First-principles data

When Nb incorporated on the Ti sublattice (NbTi) in Al4TiO8 (C2/m) is calculated with r²SCAN with HSE06 band edges (remark: further charges may be stable), the charge-state transition level (+/0) referenced to the VBM is 3.36 eV and the charge-state transition level (+/0) under the CBM is 0.81 eV.